Calculated properties

Calculations on Sc₄GaN₅ in Immm with DFT-PBEsol (remark: doubtful) yield an εs of 69.3.